First-principles data

formula & space group & system & theory & remark & result \\
\hline
diamond cubic Si & - & substitutional zinc paired with a copper interstitial defect, in its lowest form at each charge & r2SCAN & the spin is unsure & relaxation volume (charge +1, Fermi level at the valence band top) 7.3 Å³; relaxation volume (charge +1, Fermi level at the conduction band bottom) 4.5 Å³; slope of the formation energy with tensile biaxial strain in the (001) plane (charge +1, Fermi level at the valence band top) -56 meV/%; slope of the formation energy with tensile strain under uniaxial stress along [110] (charge +1, Fermi level at the valence band top, minimum over orientations) -61 meV/%; slope of the formation energy with tensile strain under uniaxial stress along [110] (charge +1, Fermi level at the valence band top, maximum over orientations) 8 meV/% \\
wurtzite GaN & #186 & indium dopant on a gallium site paired with a gallium vacancy, in the lowest form on its migration path & HSE06 & a rival form or path lies close; not checked against measurements & relaxation volume (charge -3, Fermi level at the valence band top) 12.1 Å³; relaxation volume (charge -3, Fermi level at the conduction band bottom) -6.2 Å³ \\
Pt2Si & #139 & off-center C on Si's site & r2SCAN & - & relaxation volume (216-site supercell) -2.9 Å³; distance from the defect atom to the nearest Pt atom 1.99 Å; displacement of the C defect atom from the center of its site 0.75 Å; Bader charge of the C defect atom -0.37 e \\
4H-SiC & #186 & phosphorus dopant on a silicon site, in its lowest form at each charge & DD-r2SCAN & not checked against measurements & relaxation volume (charge +1, Fermi level at the valence band top) -2.6 Å³; relaxation volume (charge +1, Fermi level at the conduction band bottom) -2.1 Å³; slope of the formation energy with tensile biaxial strain in the (001) plane (charge +1, Fermi level at the valence band top) 35 meV/%; slope of the formation energy with tensile strain under uniaxial stress along [100] (charge +1, Fermi level at the valence band top) 14 meV/% \\
zinc-blende InP & - & phosphorus vacancy, in its lowest form at each charge & r2SCAN & - & relaxation volume (charge -1, Fermi level at the valence band top) -25.1 Å³; relaxation volume (charge -1, Fermi level at the conduction band bottom) -38.8 Å³; slope of the formation energy with tensile biaxial strain in the (001) plane (charge -1, Fermi level at the valence band top, minimum over orientations) 20 meV/%; slope of the formation energy with tensile biaxial strain in the (001) plane (charge -1, Fermi level at the valence band top, maximum over orientations) 252 meV/%; slope of the formation energy with tensile strain under uniaxial stress along [110] (charge -1, Fermi level at the valence band top, minimum over orientations) 10 meV/%; slope of the formation energy with tensile strain under uniaxial stress along [110] (charge -1, Fermi level at the valence band top, maximum over orientations) 125 meV/% \\
CuAl2 & I4/mcm & S trapped at a vacancy of Al, S next to 4 Al and 2 Cu & r2SCAN & rough, from a coarse k-mesh & relaxation volume 7.1 Å³ \\
Mo3Si & Pm-3n & Si on Mo's site paired with interstitial Mo, lowest such form found & r2SCAN & - & relaxation volume (128-site supercell) 20.6 Å³; Bader charge of the antisite Si atom -0.35 e; Bader charge of the interstitial Mo atom -0.20 e \\
InGaZnO4 & #10 & iron interstitial defect, with its cations ordered, in the lowest form on its migration path & PBEsol & a rival form or path lies close; not checked against measurements & relaxation volume (charge +2, Fermi level at the valence band top) 20.7 Å³; relaxation volume (charge +2, Fermi level at the conduction band bottom) 27.3 Å³ \\
Ru & #194 & oxygen interstitial defect, most stable site, O next to 4 Ru & r2SCAN & rough, from a coarse k-mesh & relaxation volume 11.1 Å³ \\
α-Al2O3 & #167 & zinc dopant on an aluminum site, in its lowest form at each charge & HSEsol & not checked against measurements & relaxation volume (charge -1, Fermi level at the valence band top) 5.4 Å³; relaxation volume (charge -1, Fermi level at the conduction band bottom) -2.6 Å³; slope of the formation energy with tensile biaxial strain in the (001) plane (charge -1, Fermi level at the valence band top) -240 meV/%; slope of the formation energy with tensile strain under uniaxial stress along [100] (charge -1, Fermi level at the valence band top) -84 meV/% \\
monoclinic HfO2 & - & vanadium dopant on a hafnium site, in its lowest form at each charge & r2SCAN & not checked against measurements & relaxation volume (charge +1, Fermi level at the valence band top) -6.1 Å³; relaxation volume (charge +1, Fermi level at the conduction band bottom) -5.3 Å³; slope of the formation energy with tensile biaxial strain in the (001) plane (charge +1, Fermi level at the valence band top) 175 meV/%; slope of the formation energy with tensile strain under uniaxial stress along [100] (charge +1, Fermi level at the valence band top) 79 meV/% \\
FeSi-type CoSi & - & hafnium dopant on a cobalt site & r2SCAN & not checked against measurements & relaxation volume 16.5 Å³; slope of the formation energy with tensile biaxial strain in the (001) plane -313 meV/%; slope of the formation energy with tensile strain under uniaxial stress along [100] -113 meV/% \\